| Compound | Symmetry | Case | Functional | Remark | Result |
|---|---|---|---|---|---|
| free-standing 1T-PtSe$_{2}$ ML with CH in place of one Se atom | - | - | HSE06 hybrid DFT | a hybrid suits the metal reservoir poorly; a lower bound, as the guest's own compounds aren't counted; not checked against measurements | charge-neutral formation energy, Pt-rich limit, C from graphite, H from the H$_{2}$ molecule 2.58 eV; charge-neutral formation energy, Se-rich limit, C from graphite, H from the H$_{2}$ molecule 3.36 eV |
| α-cristobalite SiO$_{2}$(101) with 4.9 Q3 silanols (single Si-OH) per nm² | - | reaction O-SiMe3* + H → O-SiMe2(CH2)* + H2 (hydrogen abstraction by a radical; following O-H* + SiMe3(NMe2) → O-SiMe3* + HNMe2; the grafted Si is bonded to one O of the surface), in-plane supercell area 1.63 nm² | transition-state theory on HSE06-D3(BJ)//r²SCAN+rVV10 | not checked against measurements | log₁₀ of the rate of crossing the barrier from the gas, per free site, in s⁻¹, at p = 1 Torr and T = 100 °C 1.4; log₁₀ of the rate of crossing the barrier from the gas, per free site, in s⁻¹, at p = 1 Torr and T = 200 °C 2.3; log₁₀ of the rate of crossing the barrier from the gas, per free site, in s⁻¹, at p = 1 Torr and T = 300 °C 2.8; log₁₀ of the rate of crossing the barrier from the gas, per free site, in s⁻¹, at p = 1 Torr and T = 400 °C 3.2 |
| Si(110) with adsorbed H covering the rest of the surface | - | band of the Si-H stretch of SiH bonded to three Si (2 modes per cell) at the reacting site after the step Cl* + H* → HCl(g) (at two bonded surface atoms (Si-Cl and Si-H)), 1.3 nm² per periodic cell | r²SCAN+rVV10 | the product may have lower forms | mean internuclear distance r of the bonds taking part in the stretch 1.496 Å; Cartesian force constant of the bonded pair projected onto the bond axis 15.7 eV/Å² |
| silicon replacing one host atom in the outermost plane of the ruthenium (10$\bar{1}$0) surface | - | - | rev-vdW-DF2 | this method missed its lab check on pure metals | Si_Ru defect formation energy with chemical potentials from solid Si and solid Ru -1.96 eV; segregation energy E$_{seg}$ with respect to the same type of site at a depth of 4.6 Å (negative if this site is favoured) -1.67 eV |
| dissociative electron capture by gaseous PH$_{2}$Cl to give PH$_{2}$ + Cl⁻ | - | - | r²SCAN-D4//ωB97X-D3(BJ) | not checked against measurements | thermodynamic energy threshold E$_{thr}$ at 0 K -0.32 eV |
| gas-phase oxidative addition of NH$_{3}$ to IrCl(CO)$_{2}$ to form IrH(NH$_{2}$)Cl(CO)$_{2}$ | - | - | CCSD(T)//ωB97X-D3(BJ) | the same calculation in ωB97M-V missed its lab check on transition metals' reaction enthalpies | 298 K reaction enthalpy -47.4 kJ mol⁻¹ |
| the asymmetric 33.6° grain boundary (-2 -13 5)/(-3 -3 2) (Σ33) in CsCl-type RuAl | - | - | PBEsol + Landauer transport | the same calculation in r2SCAN missed its lab check on pure metals' clean boundaries; a form of nearly equal energy has another resistance | specific resistance 1.26 fΩ m²; mean electron reflectance with the ($\bar{2}$ $\bar{1}$3 5) grain as the incident side 62.4 %; mean electron reflectance with the ($\bar{3}$ $\bar{3}$ 2) grain as the incident side 63.9 %; area-normalized Landauer conductance 0.4997 ×10¹⁵ S/m² |
| SiBCN glass (H atomic fraction 8%, model stoichiometry Si$_{28}$B$_{24}$N$_{54}$C$_{8}$H$_{10}$) | - | reaction B-N + NH3 → B-NH2 + H-N of one molecule with one B-N bond, at one representative 1.45 Å bond, attacked B coordinated to 2 N and 1 C, leaving N coordinated to 1 B and 2 Si at 104° and 116° to that bond | rev-vdW-DF2 on r²SCAN+rVV10 geometries | the same calculation in r2SCAN+rVV10 missed its lab check on reaction energies; the glass is a bond-switching model; other bonds change too; this glass's gap and easiest reactions may be those of defects; the attacked bond doesn't fully break | reaction energy ΔE referenced to the isolated molecule and the bare glass, negative if favorable 0.11 eV |
| the gas-phase ion-pair formation e⁻ + Ni(CO)(PH3) → Ni(CO)⁻ + PH3⁺ + e⁻ | - | - | B2GP-PLYP-D3(BJ)//ωB97X-D3(BJ) | not checked against measurements | thermodynamic energy threshold E$_{thr}$ at 0 K 10.69 eV |
| surface decomposition of Nb(CH$_{3}$)$_{3}$Cl* to Nb(CH$_{3}$)$_{3}$* + Cl* on the Si termination of NbSi$_{2}$(10$\bar{1}$2) | - | - | harmonic transition-state theory on optB88-vdW//rev-vdW-DF2 | the same calculation in rev-vdW-DF2 missed its lab check on barriers; the surface itself rearranges; the barrier may be far too high, as the path may not begin at the reactant's lowest pose | log₁₀(k_−1/s⁻¹), reverse step, per site with θ = 1 for each reacting adsorbate, T = 300 °C 4.2 |
| bare Rh(111) following hydrogen adsorption, 5.4 × 10¹⁴ cm⁻² H added | - | removal of one surface atom as Rh(g), 0.75 nm² slab cell | r²SCAN+rVV10 | not checked against measurements; an upper bound; its electronic state is in doubt; r2SCAN+rVV10's magnetism here may be an artefact | energy of removal at the most favourable site found, using surface ligands where any are needed 7.14 eV |
| Mo/N-terminated β-Mo$_{2}$N(001) with adsorbed HCO | - | - | rev-vdW-DF2 | - | minimum adsorbate–surface C–Mo distance 2.12 Å; minimum adsorbate–surface O–Mo distance 2.12 Å; internal C-H bond length of the adsorbate 1.11 Å; internal C-O bond length of the adsorbate 1.40 Å |
| low-density non-crystalline InGaZnO$_{4}$ (mass density 5.53 g/cm³) | - | In atom (bonded to 6 O; to 5 O without the defect; 2.75 Å from the defect) at interstitial H (charge -1; as a hydroxyl; nearest metals Zn at 2.4 Å, Ga at 2.4 Å, Ga at 2.5 Å, Ga at 2.6 Å and In at 2.7 Å) | r2SCAN meta-GGA | not checked against measurements; a learned potential made the glass; metals trap two of the electrons, and in HSE06 such forms are almost never as stable as charge +1; includes a lasting rearrangement of the glass; without the cell's charged background, about 0.2 eV higher per unit of positive charge; with the core hole its sign may differ | initial-state In 1s core-level shift (CLS) from the mean In binding energy in the defect-free film -0.18 eV; In 1s BE shift (initial state only, same atom, defective minus pristine) -0.13 eV |
| clean W(110) | - | tetrakis(dimethylamido)hafnium adsorbed on a full inhibitor layer of thiophene (bound by thiophene → C4H4S*; 2.7 per nm²), 10 Pa gas pressure, 1.48 nm² cell | transition-state theory on rev-vdW-DF2//r²SCAN+rVV10 | not checked against measurements; with estimated vibrations | base-10 logarithm of the equilibrium fractional coverage of the intact adsorbate at 250 °C, without reactions -7.9 |
| α-PdCl$_{2}$, (110) surface | - | reaction Pd(TMEDA)* + 2 Cl* → Pd vacancy + PdCl2(TMEDA)(g) (TMEDA = tetramethylethylenediamine) at a top Pd atom (originally bonded to 4 Cl), 1.55 nm² slab cell | r²SCAN+rVV10 | not checked against measurements | energy cost of releasing the etch product from the surface into the gas phase 3.36 eV |
| gaseous SiHBr2I | - | name: dibromoiodosilane | ωB97X-D3(BJ) | - | θ_H-Si-I 110 ° |
| fluorinated monoclinic ZrO2(-111), with 18.0 F per nm² | - | reaction Zr* + 4 F* + 2 SiBr4(g) → Zr vacancy + ZrF2Br2(g) + 2 SiFBr3(g) at a top Zr atom (originally bonded to already come out onto the surface, 6.4 Å from its site, and has 6 F), in a rebuilt form of the surface, 1.33 nm² cell | RPBE//r²SCAN+rVV10 | r2SCAN+rVV10 missed its lab check on which materials etch; the surface has many rebuilt forms, and lower ones may exist; the surface is metastable, as it has a lower form | energy change of the overall reaction per etched atom 0.45 eV |
| clean Pd(111) | - | surface Pd atom (bonded to 12 Pd; 2.2 Å below the surface's top heavy atom; one of 16 alike) | PBEsol ΔSCF on r²SCAN+rVV10 geometries | - | Pd 3d5/2 core-level binding energy relative to E$_{F}$ (calibrated against one experimental peak) 335.03 eV; Pd 3d5/2 core-level shift with respect to the substrate line -0.06 eV |
| non-crystalline HfO$_{2}$ with 6.7 surface OH groups per square nanometer | - | reaction C3H9OSi* + H* → C3H10OSi at a full inhibitor layer of chlorotrimethylsilane (bound by SiMe3Cl + H* → SiC3H9* + HCl; 2.5 per nm²), in-plane cell area 1.19 nm² | optB88-vdW//r²SCAN+rVV10 | r2SCAN+rVV10 missed its lab check on layers' densities and losses; one patch of a glass that a learned potential made | activation energy 0.74 eV; ΔE$_{rxn}$ to the adsorbed products 0.72 eV; reaction energy including product desorption 2.25 eV; energy of desorption of the volatile product 1.53 eV |
| F atom loss from gas-phase Si(SiH$_{3}$)F⁻ to give Si(SiH$_{3}$)⁻ | - | - | ωB97M-V//ωB97X-D3(BJ) | not checked against measurements | dissociation energy (T = 0 K) 5.60 eV |
| H$_{2}$O$_{2}$-adsorbed hydroxylated bixbyite Y$_{2}$O$_{3}$ (111) surface, 3.1 bridging OH groups/nm² | - | molecular adsorption, coverage 0.52 nm⁻² | HSE06-D3//r²SCAN+rVV10 | not checked against measurements; at best metastable, as a reacted form is lower in r2SCAN+rVV10; a bond of the surface opens | adsorbate binding energy E$_{b}$ (more negative = stronger binding) -1.48 eV |
| C | Fd-3m | interstitial Fe, charge -1, 1 unpaired electron | PBEsol (partly with r²SCAN force constants) + T-matrix | not checked against measurements; leaves out scattering by the defect's spin or reorientation; rough, as its spin state depends on the k-points; sensitive to a small gap between the defect's levels | frequency of resonant phonon scattering 4.9 THz |
| gaseous Rh(iPr-amd)(CO) | - | name: carbonyl(N,N'-diisopropylacetamidinato)rhodium | r²SCAN-D4//ωB97X-D3(BJ) | not checked against measurements | vertical ionization energy 6.80 eV; first adiabatic ionization energy 6.57 eV; vertical electron affinity EA_v 0.87 eV; EA (adiabatic) 1.33 eV; vertical detachment energy of the anion 1.79 eV |
| amorphous GaZnO_x (Ga/Zn = 5/1) | - | O atom (bonded to 1 Ga and 2 Zn; to 2 Ga and 1 Zn without the defect; 2.34 Å from the defect) at interstitial H (charge -1; as a hydroxyl; nearest metals Ga at 2.4 Å, Ga at 2.4 Å, Zn at 2.9 Å, Ga at 2.9 Å and Ga at 3.3 Å) | HSE06 on r²SCAN geometries | such values missed their lab check; a learned potential made the glass; metals trap two of the electrons, and in HSE06 such forms are almost never as stable as charge +1 | nuclear quadrupole coupling constant C_Q of ¹⁷O 5.00 MHz |
| an isolated pair of neutral La and Pt atoms | - | lowest electronic state found, relative to the separate atoms | scalar-relativistic Hartree-Fock | not checked against measurements | E$_{int}$ at R = 0.9 Å 550.2 eV; E$_{int}$ at R = 1 Å 340.8 eV; E$_{int}$ at R = 1.1 Å 211.7 eV |
| CH$_{3}$C(O)O* → CH$_{3}$CO* + O* on Ir(111) | - | - | harmonic transition-state theory on rev-vdW-DF2 | this method missed its lab check on barriers | base-10 logarithm of the forward reaction rate constant in s⁻¹ at 200 °C -1.8; base-10 logarithm of the forward reaction rate constant in s⁻¹ at 300 °C 0.6; base-10 logarithm of the forward reaction rate constant in s⁻¹ at 400 °C 2.4; log₁₀(k_−1/s⁻¹), reverse step, per site with θ = 1 for each reacting adsorbate, T = 300 °C 3.5 |
| electron-impact fragmentation of Fe(CO)$_{4}$(NH$_{3}$) gas into the anion Fe(CO)$_{4}$⁻ and the cation NH$_{3}$⁺ | - | - | r²SCAN-D4//ωB97X-D3(BJ) | not checked against measurements; the double hybrid and the other functionals disagree | thermodynamic energy threshold E$_{thr}$ at 0 K 8.49 eV |
| hexagonal SiC | P6$_{3}$mc | hydrogen interstitial at the 90-degree C-core basal-plane Shockley partial, 4H polytype, Burgers vector 1/3⟨1-100⟩, line along ⟨11-20⟩, glide plane (0001), core structure: glide set, with the double-period reconstruction, one defect per 12.3 Å of line | r2SCAN meta-GGA | this method missed its lab check in Si | dislocation binding energy with the Fermi level at the middle of the band gap, positive if attractive, defect charge +1 in the bulk and 0 at the dislocation core 2.12 eV; E$_{b}$ to the dislocation (q = +1, E$_{b}$ > 0 attractive) 1.32 eV; E$_{b}$ to the dislocation (q = 0, E$_{b}$ > 0 attractive) 2.70 eV; E$_{b}$ to the dislocation (q = -1, E$_{b}$ > 0 attractive) 1.82 eV |
| cubic BAs | F$\bar{4}$3m | Ni-for-B substitution (Ni$_{\mathrm{B}}$), q = -1, spin state 2S = 2 | HSE06 hybrid DFT | from a small supercell, whose images affect the defect strongly | shortest Ni–As distance around Ni (×4) 2.21 Å |
| Ru/Cu(111) (single Ru adatom, 0.25 ML I) | - | - | transition-state theory on RPBE with r²SCAN+rVV10's prefactor | not checked against measurements; the adatom is metastable, as it's lower once it enters or rearranges the surface; functionals disagree on its spin; the added element's arrangement is assumed; only a scale, as the barrier is under 3 kT | surface-diffusion hop rate per path, lowest-barrier direction, 250 °C 3.8e+11 s⁻¹; surface-diffusion hop rate per path, lowest-barrier direction, 400 °C 6.2e+11 s⁻¹ |
| •Si≡O3 defect near the interface of SiO$_{2}$ on Si-strained Si$_{0.75}$Ge$_{0.25}$(001) | - | 3.6 Å into the amorphous SiO2 from interface 2, total charge 0, reaction: Si• + H2 → Si-H + H | HISS | one path at one site in one model; the same calculation in HSE06 missed its lab check | activation energy of the forward reaction 0.49 eV |
| HCHO/γ-TiAl(110) (Al-terminated) | - | - | r²SCAN+rVV10//rev-vdW-DF2 | the same calculation in rev-vdW-DF2 missed its lab check; the slab's lower magnetic state isn't used | adsorption energy ΔE$_{ads}$ (exothermic negative) -2.27 eV; E$_{f}$ [CH$_{4}$(g)/H$_{2}$O(g)/H$_{2}$(g) reference] 0.34 eV |